We ran r2SCAN+rVV10 shifted to the HSE06 gap on C30H22Br8Cd2N4O12 (No. 2) and found that its lowest photon energy with direct absorption coefficient α_dir ≥ 1 μm⁻¹ is 4.55 eV, its calculated optical absorption onset relative to E_g is 0.12 eV, its lowest photon energy with direct absorption coefficient α_dir ≥ 10 μm⁻¹ is 4.82 eV, its linear absorption coefficient (direct transitions, 589 nm) is 0.00 per μm and its photovoltaic efficiency limit of a 0.5 μm film from direct optical transitions is 0.0 %.
We ran r2SCAN+rVV10 shifted to the HSE06 gap on RbLuHgS3 (Cmcm) and found that its lowest photon energy with direct absorption coefficient α_dir ≥ 1 μm⁻¹ is 3.04 eV, its calculated optical absorption onset relative to E_g is 0.09 eV, its lowest photon energy with direct absorption coefficient α_dir ≥ 10 μm⁻¹ is 3.97 eV, its linear absorption coefficient (direct transitions, 589 nm) is 0.00 per μm and its photovoltaic efficiency limit of a 0.5 μm film from direct optical transitions is 4.3 %.
We ran r2SCAN+rVV10 shifted to the HSE06 gap on C8H4F4N2O (P-1) and found that its lowest photon energy with direct absorption coefficient α_dir ≥ 1 μm⁻¹ is 4.92 eV, its calculated optical absorption onset relative to E_g is 0.32 eV, its lowest photon energy with direct absorption coefficient α_dir ≥ 10 μm⁻¹ is 4.97 eV, its linear absorption coefficient (direct transitions, 589 nm) is 0.00 per μm and its photovoltaic efficiency limit of a 0.5 μm film from direct optical transitions is 0.0 %.
When C24H44Cu2O10 (No. 2) is calculated with r2SCAN+rVV10 shifted to the HSE06 gap, the lowest photon energy with direct absorption coefficient α_dir ≥ 1 μm⁻¹ is 4.18 eV, the calculated optical absorption onset relative to E_g is 0.06 eV, the lowest photon energy with direct absorption coefficient α_dir ≥ 10 μm⁻¹ is 5.03 eV, the linear absorption coefficient (direct transitions, 589 nm) is 0.00 per μm and the photovoltaic efficiency limit of a 0.5 μm film from direct optical transitions is 0.0 %.
When Sr2Ge3O8 (No. 12) is calculated with r2SCAN shifted to the HSE06 gap, the lowest photon energy with direct absorption coefficient α_dir ≥ 1 μm⁻¹ is 5.08 eV, the calculated optical absorption onset relative to E_g is 0.41 eV, the lowest photon energy with direct absorption coefficient α_dir ≥ 10 μm⁻¹ is 6.08 eV, the linear absorption coefficient (direct transitions, 589 nm) is 0.00 per μm and the photovoltaic efficiency limit of a 0.5 μm film from direct optical transitions is 0.0 %.
When Tl2MnBr3F (No. 71) is calculated with r2SCAN+U+rVV10 shifted to the HSE06 gap, the lowest photon energy with direct absorption coefficient α_dir ≥ 1 μm⁻¹ is 3.17 eV, the calculated optical absorption onset relative to E_g is 0.40 eV, the lowest photon energy with direct absorption coefficient α_dir ≥ 10 μm⁻¹ is 4.20 eV, the linear absorption coefficient (direct transitions, 589 nm) is 0.00 per μm and the photovoltaic efficiency limit of a 0.5 μm film from direct optical transitions is 2.7 %.
When CsTlUBr6 (No. 163) is calculated with r2SCAN+U shifted to the HSE06 gap, the lowest photon energy with direct absorption coefficient α_dir ≥ 1 μm⁻¹ is 3.70 eV, the calculated optical absorption onset relative to E_g is 0.73 eV, the lowest photon energy with direct absorption coefficient α_dir ≥ 10 μm⁻¹ is 4.06 eV, the linear absorption coefficient (direct transitions, 589 nm) is 0.00 per μm and the photovoltaic efficiency limit of a 0.5 μm film from direct optical transitions is 1.3 %.
We ran r2SCAN+rVV10 shifted to the HSE06 gap on KNa2InCl4 (P2/m) and found that its lowest photon energy with direct absorption coefficient α_dir ≥ 1 μm⁻¹ is 3.86 eV, its calculated optical absorption onset relative to E_g is 0.21 eV, its lowest photon energy with direct absorption coefficient α_dir ≥ 10 μm⁻¹ is 4.14 eV, its linear absorption coefficient (direct transitions, 589 nm) is 0.00 per μm and its photovoltaic efficiency limit of a 0.5 μm film from direct optical transitions is 0.1 %.